Calculated properties

When GaBNAs (P-6m2) (under biaxial strain of -3% in the (0001) plane) is calculated with HSE06+D3, the calculated electronic band gap is 0.5 eV.
We ran HSEsol on SrCaNb₂B₈ (Immm) and found that its calculated electronic band gap is 0.0 eV.
When TeSeO₄ (C222₁) is calculated with MS-B86bl, the conduction-band effective mass is 1.20 m_0.
We ran PBEsol on KPSSe₂ (Immm) and found that its formation enthalpy is -0.5 eV/atom.
When Rb4SeSO6 (P3m1) is calculated with r2SCAN+D3(BJ) (remark: doubtful), the harmonic mean of the directional hole effective masses is 4.932 m_0.
When GdTi₂Mn₃ (P4/mmm) is calculated with PBEsol (remark: not the ground state), the formation enthalpy is 0.0 eV/atom.
When Ta2InC (P63/mmc) is calculated with HSE06, the formation enthalpy is -0.5 eV/atom.
When Ni2CuIn (P4/mmm) is calculated with r2SCAN+rVV10, the volume is 13 Å^3/atom.